formula & method & remark & result \\
\hline
silicon-carbon-hydrogen glass (55 at.% Si, 8 at.% C and 37 at.% H, density 2.089 g/cm³) & r2SCAN+rVV10 & a learned potential made the glass & Young's modulus 81.4 GPa; mean number of nearest neighbours 4.00; average nearest-neighbor bond length 2.297 Å; formation energy E_f 0.135 eV atom⁻¹; pressure P 3.9 GPa \\
88.9HfO2·11.1Ta2O5 glass & r2SCAN+rVV10 & a learned potential made the glass & density 9.014 g/cm3; Young's modulus 133 GPa; mean cation coordination number 6.23; average nearest-neighbor bond length 2.077 Å; formation energy E_f -3.57 eV atom⁻¹ \\
hafnium aluminum silicon oxynitride glass (Al/(Hf+Al+Si) = 0.3, Si/(Hf+Al+Si) = 0.14, N/(N+O) = 0.29) & r2SCAN & a learned potential made the glass & static dielectric constant 15.3 \\
Te0.35Sb0.33Se0.32 glass & r2SCAN with HSE06's shift & a learned potential made the glass & refractive index (1550 nm) 4.393 \\
Si0.59Ge0.28P0.13O2.06 glass & r2SCAN+rVV10 & a learned potential made the glass & density 2.675 g/cm3; Young's modulus 54.2 GPa; mean cation coordination number 4.04; average nearest-neighbor bond length 1.649 Å; formation energy E_f -2.53 eV atom⁻¹ \\
Te0.51Se0.28Ge0.21 glass & r2SCAN+rVV10 & a learned potential made the glass & density 5.006 g/cm3; Young's modulus 17.5 GPa; mean number of nearest neighbours 2.48; average nearest-neighbor bond length 2.579 Å; formation energy E_f -0.0221 eV atom⁻¹ \\
amorphous Ge28Si24Se38S10 & r2SCAN & a learned potential made the glass & static dielectric constant 11.3 \\
Te0.42Sb0.25Ge0.23Se0.1 glass & r2SCAN & a learned potential made the glass & static dielectric constant 41.7 \\
Pb0.46W0.4Te0.14O1.94 glass & r2SCAN with HSE06's shift & a learned potential made the glass & calculated band gap energy by the Tauc method 3.86 eV; refractive index (633 nm) 2.115 \\
Ti0.58Ta0.42O2.21 glass & r2SCAN+rVV10 & a learned potential made the glass & density 5.849 g/cm3; Young's modulus 106 GPa; mean cation coordination number 5.73; average nearest-neighbor bond length 1.956 Å; formation energy E_f -3.17 eV atom⁻¹ \\
Se0.29Sb0.28Te0.27Ge0.16 glass & r2SCAN with HSE06's shift & a learned potential made the glass & refractive index (1550 nm) 4.191 \\
silicon aluminum oxynitride glass (Al/(Si+Al) = 0.33, N/(N+O) = 0.25) & r2SCAN+rVV10 & a learned potential made the glass & density 2.769 g/cm3; Young's modulus 139 GPa; mean cation coordination number 4.07; average nearest-neighbor bond length 1.713 Å; formation energy E_f -2.50 eV atom⁻¹ \\